Calculated properties

Q: What does DFT (PBEsol) give for Co3Al4 (R-3m)?
A: The electronic DOS in a window of about ±0.2 eV centered on the Fermi energy is 0.702 states/eV per atom, the modulus of rigidity (Hill average) is 91.75 GPa, the Hill-averaged Young's modulus is 230.8 GPa, the second-order elastic constant C11 is 300.0 GPa, the second-order elastic constant C12 is 102.5 GPa and the second-order elastic constant C13 is 86.75 GPa.